Calculated properties

HSE06 hybrid DFT gives GdLu<sub>5</sub>N<sub>6</sub> (C2/m) (remark: doubtful: it includes the strain energy of another functional's geometry) a formation energy from the elements of -1.82 eV/atom.
GGA-PBEsol gives Rh<sub>4</sub>NiSi<sub>2</sub> (R-3m) an elastic modulus C<sub>33</sub> of 371.2 GPa, an elastic modulus C<sub>44</sub> of 101.6 GPa, a Poisson's ratio (Voigt–Reuss–Hill average) of 0.326, a longitudinal sound speed in the polycrystalline material of 6.198 km s⁻¹, an aggregate shear-wave velocity V<sub>S</sub> of 3.148 km s⁻¹ and a Debye temperature (elastic) of 445.4 K.
GGA-PBEsol predicts that Sr<sub>2</sub>Cu<sub>2</sub>Cr<sub>2</sub>TeS<sub>5</sub> (Pm) has a net magnetization of 0.50 μB/atom.
r2SCAN meta-GGA predicts that V<sub>2</sub>Pd<sub>3</sub>Pt<sub>3</sub> (Pmmm) has a formation energy from the elements of -0.41 eV/atom.